Computed values

Mo(110) with one threefold-site O atom per two top-layer Mo atoms (2×1 periodicity), Ga atom (in C4H10Ga; bonded to 2 C, and to 2 O of the surface) of reacted GaEt3 (split into C4H10Ga (on O) and C2H5 (on Mo)), adsorbed at a surface density of 0.89 × 10¹⁴ per cm² by RPBE ΔSCF on r2SCAN+rVV10 geometries (remark: not checked against measurements; other products may be lower) -> core-level Ga 2p3/2 binding-energy shift (relative to Ga bonded to 3 C in gaseous GaEt3, after adding the adsorbate-free surface's work function) -0.46 eV
GaN, layered hexagonal, buckling suppressed by constraint, B dopant on 8.33% of cation sites, epitaxial constraint: wurtzite-phase (0001), biaxial strain -3%, single quasirandom configuration, Ga44B4N48 by HSE06 on r2SCAN+rVV10 geometries (remark: not checked against measurements) -> anion-aligned VBM shift from the wurtzite film -0.34 eV, E_CBM − E_CBM(wurtzite film), aligned at the anions -0.89 eV
Co(0001)/w-Al0.75Sc0.25N(0001)/Co(0001) junction in short circuit, thickness: 8 cation planes, alloy ordering: zigzag chains of the minority cation, electrodes: hcp Co strained to the film, model: abrupt, single-domain by PBEsol with a finer k-mesh on r2SCAN+rVV10 geometries (remark: the same calculation in r2SCAN+rVV10 missed its lab check; an electrode reconstructed; includes any change in the interface's bonding) -> n-type Schottky barrier for P away from the electrode relative to P toward it -0.28 eV
clean ruthenium (0001) surface, reaction Ta(NMe2)5 → Ta(NMe2)4* + NMe2* (Ta(NMe2)5 = pentakis(dimethylamido)tantalum) at a full inhibitor layer of aniline (bound by aniline → C6H6N* + ½ H2; 1.9 per nm²), less one molecule per cell,, 1.57 nm² supercell by r2SCAN+rVV10 (remark: an unconfirmed saddle) -> q_Bader of the reacting Ta atom at the transition state 2.29 e, q_Bader of the reacting N atom at the transition state -1.07 e